DFT results

## ordered AlP$_{0.5}$As$_{0.5}$ (Ima2, #46)
PET-MAD-S 1.6 (machine-learned potential) results
V/N: 21.7 Å³/atom

## SiP$_2$O$_7$ (P6$_3$/m, #176), +3% (0001) biaxial strain, out-of-plane dimension fixed
SevenNet-0 (machine-learned potential) results
lowest zone-centre optic mode frequency (negative when imaginary): 76.56 cm⁻¹

## AlB$_3$N$_4$ (P$\bar{6}$m2, #187)
rev-vdW-DF2 results
V/N: 10.7 Å³/atom

## HfGeO$_4$ (Cmmm, #65)
PBE results
crystallographic density D$_x$: 7.743 g cm⁻³
avg. NN distance r$_{NN}$: 1.959 Å
cell parameter a: 6.564 Å
unit-cell parameter b: 6.700 Å
c-axis length: 3.074 Å
average distance from the Ge site to its 6 nearest neighbors: 1.955 Å

## Hf3W3C5 (Cm), +0.5% biaxial strain in the (001) plane
PBEsol results
V/N: 12.1 Å³/atom

## SiSn (R3m), +1.8% shear strain between [1-100] and [11-20]
PBEsol results
remark: doubtful
E$_{strain}$: 0.493 meV/atom

## Zr2N2O (I4/mmm), at 4.5 GPa
LDA results
remark: without LO-TO splitting
ω$_{max}$(Γ): 810 cm⁻¹

## LaB$_3$O$_6$ (C2/c, #15), (001) biaxial strain, ε = +1.2%
r2SCAN results
calculated energy band gap: 5.59 eV